Computed values

Formula & Space group & Case & Theory & Remark & Formation energy per atom [eV per atom] & experiment \\
\hline
ZrNb$_{3}$B$_{8}$ & P6/mmm & - & r²SCAN & - & -0.83 & - \\
In$_{3}$Ga$_{5}$Al$_{2}$Sb$_{10}$ & Pm & - & r²SCAN & - & -0.22 & - \\
NbSSe & P6$_{3}$mc & 2D sheet, number of layers: 1 & GGA-PBE & doubtful: it includes the strain energy of another functional's geometry & -0.94 & - \\
K$_{3}$AuO & Pm-3m & - & MACE-MPA-0 (machine-learned potential) & - & -0.81 & - \\
Sn$_{3}$PbS$_{4}$ & Pm-3m & - & vdW-DF2 & - & -0.73 & - \\
CdTiBr3Cl3 & - & sheet & AM05 & - & -1.28 & - \\
HfTa$_{2}$Ge$_{6}$ & C222 & - & r²SCAN & - & -0.29 & - \\
Cd$_{5}$Zn$_{2}$S$_{7}$ & R3m & - & MACE-MPA-0 (machine-learned potential) & - & -0.67 & - \\
Cs$_{2}$Pb$_{2}$Br$_{3}$Cl$_{3}$ & Fmmm & - & PBE+D3(BJ) & - & -1.61 & - \\
MgZnSc$_{4}$N$_{4}$F$_{4}$ & F-43m & - & GGA-PBE & - & -2.09 & - \\
CaZnCu$_{4}$O$_{6}$ & Pmm2 & - & r²SCAN & doubtful: it includes the strain energy of another functional's geometry & -1.26 & - \\
CoNi2Cu & Pmm2 & - & GGA-PBEsol & - & 0.06 & - \\
Cs$_{2}$Ag$_{4}$Cl$_{4}$IBr & Pm & - & PET-OMat-S+D3(BJ) (machine-learned potential) & - & -1.09 & - \\
GeBi$_{2}$Te$_{4}$ & R3m & 2D sheet, number of layers: 1 & r²SCAN+rVV10 & - & -0.14 & - \\
Sb4SeS2Te3 & P1 & - & r²SCAN+D3(BJ) & doubtful: it includes the strain energy of another functional's geometry & -0.17 & - \\
AuInO2 & R-3m & - & r²SCAN & - & -1.20 & - \\
SrCu4As2 & R-3m & - & DFT-LDA & doubtful: it includes the strain energy of another functional's geometry & -0.33 & - \\
InGaSSe & R3m & - & r²SCAN+D3(BJ) & doubtful: it includes the strain energy of another functional's geometry & -0.70 & - \\
natrite (Na$_{2}$CO$_{3}$) & - & - & MACE-MPA-0+D3(BJ) (machine-learned potential) & - & -1.95 & formation enthalpy = -1131 kJ/mol (298 K) \\
CaAgAs & P6$_{3}$/mmc & - & r²SCAN & - & -0.86 & - \\
Cd$_{3}$ZnTe$_{3}$Se & R3m & - & GGA-PBE & - & -0.48 & - \\
MoReSe$_{4}$ & C2/m & - & PET-OMat-S (machine-learned potential) & doubtful: it includes the strain energy of another functional's geometry & -0.40 & - \\
Fe$_{2}$Co$_{2}$PtNi$_{7}$ & Pmm2 & - & GGA-PBE & doubtful: it includes the strain energy of another functional's geometry & -0.05 & - \\
β-Cu2HgI4 & I-42m & - & DFT-LDA & - & -0.52 & - \\
Ba$_{2}$SrZr$_{3}$O$_{9}$ & P-3m1 & - & GGA-PBEsol & doubtful: it includes the strain energy of another functional's geometry & -3.36 & - \\
Al$_{3}$GaSb$_{4}$ & P-43m & - & r²SCAN & - & -0.27 & - \\
PdCdHgAl & Pm & - & GGA-PBEsol & - & -0.26 & - \\
ScBiO$_{2}$Se & Cmcm & - & GGA-PBE & - & -1.87 & - \\
In$_{3}$GaSe$_{4}$ & Cm & 2D sheet, number of layers: 1 & PBEsol+D3(BJ) & doubtful: it includes the strain energy of another functional's geometry & -0.34 & - \\
B$_{6}$P$_{5}$N & Cm & - & DFT-LDA & doubtful: it includes the strain energy of another functional's geometry & -0.44 & - \\
HfSn2SiO8 & Pmmm & - & GGA-PBE & doubtful: it includes the strain energy of another functional's geometry & -2.15 & - \\
Na$_{3}$Cu$_{2}$F$_{5}$ & I4/mmm & - & GGA-PBEsol & - & -1.92 & - \\